Computed values

compound; system; theory; remark; result; lab value
monolayer α-In2Se3 (octahedral In down) on TaC(100); -; r²SCAN+rVV10 with HSE06 band edges; "the sheet didn't stay whole; this method failed a lab check: a barrier's change between two contacts, against spectra"; "E_c − E_F at the interface -0.452 eV; E_F − E_v at the interface 1.99 eV"; -
Pt in place of Au at the interface of Au(001) on GaAs(001); 1.56×10¹⁴ per cm²; r²SCAN; "an idealized interface; this method failed its lab check on Si and Ge"; "n-type Schottky barrier height 0.63 eV; Φ_Bp 0.33 eV"; -
Cd(0001) on BP(110) (zinc blende type); -; r²SCAN+rVV10 with HSE06 band edges; -; E_c − E_F at the interface 1.34 eV; -
GaN(0001) contacted by Ni3Al; -; r²SCAN with HSE06 band edges; this method failed its lab check; "E_c − E_F at the interface 1.71 eV; E_F − E_v at the interface 1.45 eV"; -
cubic Cu3Au(100)/trigonal HfS2(0001) Schottky contact; -; r²SCAN+rVV10 with HSE06 band edges; this method failed a lab check: a barrier's change between two metals on one substrate; "E_c − E_F at the interface 0.23 eV; E_F − E_v at the interface 1.61 eV"; -
α-Ga2O3(0001) contacted by Ru; -; r²SCAN with HSE06 band edges; this method failed its lab check; "E_c − E_F at the interface 1.43 eV; E_F − E_v at the interface 3.19 eV"; -
β-Ga2O3(001) contacted by Nb3Ge; -; r²SCAN with HSE06 band edges; this method failed its lab check; "E_c − E_F at the interface 0.07 eV; E_F − E_v at the interface 4.12 eV"; -
AlN(000-1) contacted by Hf5Sn3; -; r²SCAN with HSE06 band edges; this method failed its lab check; "E_c − E_F at the interface 2.49 eV; E_F − E_v at the interface 3.12 eV"; -
GaSb(110) contacted by W; -; r²SCAN with HSE06 band edges; "this method failed a lab check: a barrier's change between two contacts on one III–V crystal; this method failed a lab check: a barrier's change between two nitrides or other such compounds on Si or Ge"; "E_c − E_F at the interface 0.15 eV; E_F − E_v at the interface 0.39 eV"; -
Al substituting for Si at the Ti(0001)/4H-SiC(0001) interface; 3.05×10¹⁴ cm⁻²; HSE06; "the cell has a built-in field; a lone dopant may differ; an idealized interface; the same calculation in r2SCAN failed its lab check on Si and Ge"; "n-type Schottky barrier height 2.35 eV; Φ_Bp 0.79 eV"; -
AlN(0001) contacted by Pt3Ga; -; r²SCAN with HSE06 band edges; this method failed its lab check; "E_c − E_F at the interface 3.28 eV; E_F − E_v at the interface 2.33 eV"; -
tetragonal NbPd3(101)/cubic BP(110) Schottky contact; -; r²SCAN+rVV10 with HSE06 band edges; this method failed a lab check: a barrier's change between two metals on one substrate; "E_c − E_F at the interface 1.30 eV; E_F − E_v at the interface 0.65 eV"; -
amorphous BaTiO3 on InP; -; r²SCAN with hybrid band edges; "a learned potential made the glass; this method failed its lab check"; "E_c(insulator) - E_c(semiconductor) 2.608 eV; E_v(semiconductor) - E_v(insulator) 1.951 eV"; -
N-terminated diamond(111) contacted by WSi2; -; r²SCAN with HSE06 band edges; this method failed its lab check; "E_c − E_F at the interface 1.04 eV; E_F − E_v at the interface 4.26 eV"; -
P42/mnm MoO2(001) on R-3m NaYS2(10-14); -; r²SCAN+rVV10 with HSE06 band edges; this method failed a lab check: a barrier's change between two metals on one substrate; "E_c − E_F at the interface 1.61 eV; E_F − E_v at the interface 1.57 eV"; -
Si(100) contacted by YNi3; -; r²SCAN with HSE06 band edges; this method failed its lab check; "E_c − E_F at the interface 0.32 eV; E_F − E_v at the interface 0.80 eV"; -
hexagonal Ti5Si3(10-10)/hexagonal AgCoO2(0001) Schottky contact; -; r²SCAN+rVV10 with HSE06 band edges; this method failed a lab check: a barrier's change between two metals on one substrate; "E_c − E_F at the interface 1.45 eV; E_F − E_v at the interface 1.34 eV"; -
α-Ga2O3(11-20) contacted by RuAl; -; r²SCAN with HSE06 band edges; this method failed its lab check; "E_c − E_F at the interface 0.22 eV; E_F − E_v at the interface 4.41 eV"; -
amorphous Dy0.8Be0.2O1.4 on 4H-SiC; -; r²SCAN with hybrid band edges; "a learned potential made the glass; this method failed a lab check: barrier for electrons; 4f levels left out"; E_c(insulator) - E_c(semiconductor) 0.32 eV; -
1L-PtSe2 contacted by Rh(111); -; r²SCAN+rVV10 with HSE06 band edges; this method failed a lab check: a barrier's change between two contacts, against spectra; "E_c − E_F at the interface 1.154 eV; E_F − E_v at the interface 0.587 eV"; -
Pd impurity at the Co site of the CoSi2(001)/Si0.5Ge0.5(001) heterointerface; 1.62×10¹⁴ cm⁻²; r²SCAN; "an idealized interface; this method failed its lab check"; "n-type Schottky barrier height 0.27 eV; Φ_Bp 0.33 eV"; -
AlN(000-1) contacted by MoAl5; -; r²SCAN with HSE06 band edges; this method failed its lab check; "E_c − E_F at the interface 2.14 eV; E_F − E_v at the interface 3.46 eV"; -
6H-SiC(0001) contacted by ZrNi2Si2; -; r²SCAN with HSE06 band edges; this method failed its lab check; "E_c − E_F at the interface 1.69 eV; E_F − E_v at the interface 1.21 eV"; -
rhombohedral Bi(0001)/trigonal CaMg2As2(0001) Schottky contact; -; r²SCAN+rVV10 with HSE06 band edges; this method failed a lab check: a barrier's change between two metals on one substrate; "E_c − E_F at the interface 1.62 eV; E_F − E_v at the interface 0.22 eV"; -
amorphous Y0.7Zr0.3O1.41N0.16 deposited on Si; -; r²SCAN with hybrid band edges; "a learned potential made the glass; this method failed its lab check"; "E_c(insulator) - E_c(semiconductor) 1.477 eV; E_v(semiconductor) - E_v(insulator) 2.247 eV"; -
cubic DyH2(111)/monoclinic SrSiO3(10-1) Schottky contact; -; r²SCAN+rVV10 with HSE06 band edges; "this method failed a lab check: a barrier's change between two metals on one substrate; 4f levels left out"; "E_c − E_F at the interface 0.93 eV; E_F − E_v at the interface 5.52 eV"; -
InP(100) contacted by Cu; -; r²SCAN with HSE06 band edges; "this method failed a lab check: a barrier's change between two contacts on one III–V crystal; this method failed a lab check: a barrier's change between two nitrides or other such compounds on Si or Ge"; "E_c − E_F at the interface 0.32 eV; E_F − E_v at the interface 1.01 eV"; Cu on InP: Schottky barrier for electrons = 0.49 eV ((110) face, 300 K, n-type, atomically clean surface, C-V), Schottky barrier for holes = 0.85 eV ((110) face, 300 K, p-type, chemically etched surface, I-V)
monolayer PtSe2 on CuZn(110); -; r²SCAN+rVV10 with HSE06 band edges; this method failed a lab check: a barrier's change between two contacts, against spectra; "E_c − E_F at the interface 0.899 eV; E_F − E_v at the interface 0.842 eV"; -
Pb(111) on MgCO3(10−14) (calcite structure); -; r²SCAN+rVV10 with HSE06 band edges; -; E_c − E_F at the interface 2.49 eV; -
SiGe(110) contacted by RhIn; -; r²SCAN with HSE06 band edges; this method failed its lab check; "E_c − E_F at the interface 0.77 eV; E_F − E_v at the interface 0.26 eV"; -
Ga on SiGe(001); -; r²SCAN with HSE06 band edges; -; "E_c − E_F at the interface 0.87 eV; E_F − E_v at the interface 0.17 eV"; -
tetragonal RuO2(100)/cubic AlP(110) Schottky contact; -; r²SCAN+rVV10 with HSE06 band edges; this method failed a lab check: a barrier's change between two metals on one substrate; "E_c − E_F at the interface 1.17 eV; E_F − E_v at the interface 1.09 eV"; -